DFT results

HSE06@PBE run on Ge2BiSb3Te8 (space group Pm, #6), +0.75% biaxial strain parallel to (001) (remark: doubtful: the step to a band edge, which was taken from another method's bands, may not hold here) finished: calculated minimum direct band gap = 0.450 eV